1. BaLaPt₂Si₆ in Amm2: r2SCAN compression modulus 111 GPa
2. KBa₂CrTa₂O₉ (011̄2) in P3̄m1, slab: large: the study of adsorption in HSE06+D4 (starting from r2SCAN's structures) ΔE_ads(CO) at the HSE06-D4 level -0.44 eV
3. InPO₄ in I4₁/a: r2SCAN calculated density 5.72 g/cc, E_coh per atom 5.03 eV/atom; vs experiment: InPO4 (Cmcm): density = 4.9 g/cm³
4. Pt₂PdSi (010) in Cmcm: r2SCAN specific surface energy 1.61 J m-2
5. HfSb in P2₁3: r2SCAN formation energy per atom -0.61 eV/atom
6. Mg12As3N5 in Ia-3d: HSE06 calculated minimum direct energy gap 1.02 eV, bandgap calculated with spin–orbit coupling (SOC) 0.99 eV
7. WTcIr₂ in Cmcm: r2SCAN modulus of rigidity (G) 223 GPa, E 556 GPa
8. Ba2WP3 in C2/m: r2SCAN calculated band-gap energy 0.29 eV